First-principles data

r²SCAN+rVV10 run on Ba2CoPtN (P4/mmm), at 4 GPa (remark: doubtful: the average over energy may be far from the value at the Fermi level itself, and can even change the other way) finished: electronic density of states near the Fermi level (within about 0.4 eV) = 0.312 states/eV per atom
PBEsol run on Ba4Hf3Se10 (I4/mmm, tetragonal), cell parameters taken from Ba4Hf3S10 finished: electronic density of states near the Fermi level (within about 0.4 eV) = 0.145 states/eV per atom
BEEF-vdW run on Nb2Re2S5Te3 (P3m1), +2% biaxial strain in the (0001) plane, other dimensions held finished: electronic density of states near the Fermi level (within about 0.4 eV) = 0.801 states/eV per atom, total energy per atom referenced to zero strain = 6.023 meV per atom, average in-plane normal stress (+ tensile, − compressive) = 2.108 GPa
PBEsol run on PtPdV6Si4 (Pm), on the lattice of PtPdNi6Si4 finished: electronic density of states near the Fermi level (within about 0.4 eV) = 0.659 states/eV per atom
PBEsol run on Ti4SnN2 (Cmcm, orthorhombic) finished: electronic density of states near the Fermi level (within about 0.4 eV) = 0.531 states/eV per atom
HSE06 run on MgZrPd2 (P4/mmm, tetragonal) finished: electronic density of states near the Fermi level (within about 0.4 eV) = 0.544 states/eV per atom
rMS-RPBEl run on HfCoSi (Pnma, orthorhombic), biaxially strained by +2% in the (010) plane, cell otherwise fixed finished: electronic density of states near the Fermi level (within about 0.4 eV) = 0.662 states/eV per atom
PBEsol run on PdIr6Sn4 (P3m1, trigonal) finished: electronic density of states near the Fermi level (within about 0.4 eV) = 0.664 states/eV per atom
r2SCAN run on CoAu3In3Sn (Pmm2, orthorhombic), ferromagnetic (001) sheets with alternating magnetization finished: electronic density of states near the Fermi level (within about 0.4 eV) = 0.373 states/eV per atom, highest spin magnetic moment among all atomic sites = 1.574 μB
BLYP run on Cr3Mo3Si2 (R-3), at 5 GPa finished: electronic density of states near the Fermi level (within about 0.4 eV) = 0.671 states/eV per atom
PBEsol run on CrCo (Pm-3m, cubic) (remark: doubtful) finished: electronic density of states near the Fermi level (within about 0.4 eV) = 0.980 states/eV per atom, spin polarisation near the Fermi level = 55.18 %, Hill-averaged shear modulus GH = 116.4 GPa, Young's modulus E in the Hill approximation = 301.2 GPa, highest spin magnetic moment among all atomic sites = 1.622 μB, ν (Hill average) = 0.293
TPSS run on Ti2NbAl9 (C2/m, monoclinic), +3% (001) biaxial strain finished: electronic density of states near the Fermi level (within about 0.4 eV) = 0.349 states/eV per atom
TASK run on SnTe2 (Pa-3), started as pyrite (remark: doubtful) finished: electronic density of states near the Fermi level (within about 0.4 eV) = 0.486 states/eV per atom
HSE06 run on HfTi2PdNi3P4 (Pm, monoclinic), -1% (001) biaxial strain finished: electronic density of states near the Fermi level (within about 0.4 eV) = 0.168 states/eV per atom, total energy per atom referenced to zero strain = 2.775 meV per atom, average in-plane normal stress (+ tensile, − compressive) = -3.178 GPa
PBEsol run on Cu8GaGe2 (Immm, orthorhombic), cell parameters taken from Ni8GaGe2 finished: electronic density of states near the Fermi level (within about 0.4 eV) = 0.258 states/eV per atom
optB86b-vdW run on ordered FeCoPd2As1.5P0.5 (Fmm2, orthorhombic) finished: electronic density of states near the Fermi level (within about 0.4 eV) = 0.825 states/eV per atom
LDA run on Rh4AuMg3 (I4/mmm) finished: electronic density of states near the Fermi level (within about 0.4 eV) = 0.780 states/eV per atom
PBEsol run on Au4In3Sn3Sb2 (R3m, rhombohedral) finished: electronic density of states near the Fermi level (within about 0.4 eV) = 0.431 states/eV per atom
AM05 run on Al4NP2Sb (Pm, monoclinic), Pm ordering, 46% unlike pairs finished: electronic density of states near the Fermi level (within about 0.4 eV) = 0.159 states/eV per atom
r2SCAN run on FePt3Ni12 (P4/mmm, tetragonal), P = 2 GPa finished: electronic density of states near the Fermi level (within about 0.4 eV) = 1.015 states/eV per atom, spin polarisation near the Fermi level = -68.23 %, highest spin magnetic moment among all atomic sites = 3.126 μB
PBEsol run on Pt2Ni3TiAl6 (Amm2, orthorhombic), +2.25% axial strain in the [100] direction (remark: doubtful: the average over energy may be far from the value at the Fermi level itself, and can even change the other way) finished: electronic density of states near the Fermi level (within about 0.4 eV) = 0.473 states/eV per atom
GAM run on NpSi3 (P4/mmm) finished: electronic density of states near the Fermi level (within about 0.4 eV) = 1.064 states/eV per atom, highest spin magnetic moment among all atomic sites = 2.951 μB
r2SCAN run on MnRu4Pb3 (I4/mmm, tetragonal) finished: electronic density of states near the Fermi level (within about 0.4 eV) = 0.619 states/eV per atom, highest spin magnetic moment among all atomic sites = 4.071 μB
PBEsol run on Nb4MoGa (P4/mcc) finished: electronic density of states near the Fermi level (within about 0.4 eV) = 1.089 states/eV per atom